Computed values

Calculations on TiFeCoIn in F-43m with DFT-PBEsol yield a min. optical phonon freq. at Γ (imag. as negative) of 229.2 cm-1.

Calculations on UPdSb2 in P4/nmm with DFT-PBEsol (remark: not the ground state) yield a min. optical phonon freq. at Γ (imag. as negative) of 47.55 cm-1.

With optB88-vdW, we obtain for CuInCl$_{4}$ in C2/m, no. 12 a min. optical phonon freq. at Γ (imag. as negative) of 10.84 cm-1.

Calculations on Kr in P6$_{3}$/mmc, no. 194 (+2% uniaxial deformation along [1$\bar{1}$00]) with DFT (LDA) yield a min. optical phonon freq. at Γ (imag. as negative) of 29.73 cm-1.

Calculations on Ba3WN3 in Cmcm with MACE-MPA-0 (machine-learned potential) yield a min. optical phonon freq. at Γ (imag. as negative) of 32.07 cm-1.

With SevenNet-l3i5 (machine-learned potential), we obtain for Au$_{2}$GaAl$_{2}$ in Cmc2$_{1}$, no. 36 (remark: doubtful: it relaxed to a cell whose proportions differ from the given one's by over 8%) a min. optical phonon freq. at Γ (imag. as negative) of 23.36 cm-1.

With DFT-PBEsol, we obtain for Sr$_{2}$CaO$_{2}$I$_{2}$ in C2/m, no. 12 a min. optical phonon freq. at Γ (imag. as negative) of 58.74 cm-1, a mean high-frequency relative permittivity of 4.121 and a direction-averaged n(0) of 2.030.

Calculations on Sc$_{4}$BiSe$_{3}$ in Pmmm, no. 47 with MACE-MPA-0 (machine-learned potential) yield a min. optical phonon freq. at Γ (imag. as negative) of 18.75 cm-1.

With PET-OMat-S+D3(BJ) (machine-learned potential), we obtain for gray As in R-3m (-2.4% biaxial strain in the (0001) plane) (remark: doubtful: it relaxed to a cell whose proportions differ from the given one's by over 8%) a min. optical phonon freq. at Γ (imag. as negative) of 184.1 cm-1.

Calculations on Zr$_{8}$Co$_{6}$PdPt in P2/m, no. 10 with EAM (force field) yield a min. optical phonon freq. at Γ (imag. as negative) of 45.38 cm-1.

Calculations on SrScIr$_{2}$Ga$_{2}$ in P$\bar{3}$m1, no. 164 with vdW-DF2 yield a min. optical phonon freq. at Γ (imag. as negative) of 56.89 cm-1.

With PET-MAD-S 1.6 (machine-learned potential), we obtain for Sc$_{2}$TlSe in R3m, no. 160 a min. optical phonon freq. at Γ (imag. as negative) of 63.71 cm-1.

With GAM, we obtain for HgMg$_{3}$S$_{4}$ in R3m, no. 160 a min. optical phonon freq. at Γ (imag. as negative) of 35.41 cm-1, a mean high-frequency relative permittivity of 4.608 and a direction-averaged n(0) of 2.147.

Calculations on RuCo$_{4}$Al$_{5}$ in Cmmm, no. 65 with MACE-MPA-0 (machine-learned potential) yield a min. optical phonon freq. at Γ (imag. as negative) of 106.7 cm-1.

Calculations on Na$_{2}$ReF$_{6}$ in P$\bar{3}$m1, no. 164 with SevenNet-0+D3(BJ) (machine-learned potential) yield a min. optical phonon freq. at Γ (imag. as negative) of -113.3 cm-1.

Calculations on La$_{2}$AgAuIn$_{4}$ in Amm2, no. 38 with DFT-PBEsol yield a min. optical phonon freq. at Γ (imag. as negative) of 55.33 cm-1.